DFT results

Nb on Hf's site next to a vacancy of O in monoclinic HfO2 in P21/c (charge +2, spin 1/2, on the O site with 3 Hf at a mean 2.08 Å, about C1 symmetry, nucleus: O with 1 Nb at 2.07 Å and 3 Hf at 2.17 to 2.36 Å, 2.07 Å from the atom with the most spin) was studied in PBEsol on HSE06 geometries, where its isotropic ¹⁷O hyperfine coupling a equals -3.91 MHz, its axial ¹⁷O hyperfine coupling b (A∥ = a + 2b) equals -5.97 MHz, its quadrupole coupling eQVzz/h of ¹⁷O equals -1.48 MHz and its net spin on the atom (in its Voronoi cell) equals 0.071 electrons.